{"formula": "La4In2O", "sg": "I4/mmm", "xc": "PBEsol", "mass density [g cm⁻³]": 6.61, "formation energy with respect to competing phases [meV per atom]": 130, "DOS at the Fermi level [per eV per atom]": 0.81}